Simulation summary

Ga$_{4}$Mn (R-3m, No. 166), substitutional Si impurity at the Ga site, 1-in-24 replacement by PBEsol+DMFT → largest screened d-shell local moment in the paramagnetic phase 0.750 Bohr magnetons, largest instantaneous d-electron local moment 1.999 Bohr magnetons
MoTiS$_{2}$Te$_{2}$ (P-6m2, No. 187), neutral S vacancy, 24 atoms per supercell by DFT-LDA → density of states within about 0.4 eV of the Fermi energy 0.447 states/eV per atom, total spin moment per cell 0.000 Bohr magnetons, maximum atom-resolved spin moment 0.000 Bohr magnetons
Ti2C (P-3m1), neutral C interstitial, 27-atom cell by DFT (r2SCAN) → maximum host-atom displacement 0.118 Å
Nb5Ir7 (Pmm2), neutral Nb vacancy (site 1 of 3), 24-atom cell, Ir-rich by PET-MAD-S 1.6 (machine-learned potential) → formation energy 1.3 eV
GaYGe (P3m1, No. 156) by DFT (PBEsol) (remark: without LO-TO splitting) → top zone-centre optical mode 246 cm-1
alpha-Ti$_{3}$C$_{2}$Si, substitutional Mg impurity at the Si site, 1-in-8 replacement by PET-OMat-S (machine-learned potential) → substitutional energy 1.6 eV
Li2InSbSe4 (I-4m2), (100) surface, 5.6 Å film by DFT (PBEsol) → calculated bandgap energy 0.6 eV
beta′-MoO3 (P21/c), La substituting for Mo (site 2 of 2), 1 in 8 by hybrid DFT (HSE06) (remark: doubtful) → calculated maximum gap around the Fermi energy 1.753 eV [experiment: undoped MoO3 (Pnma): band gap = 2.9 eV (crystalline)]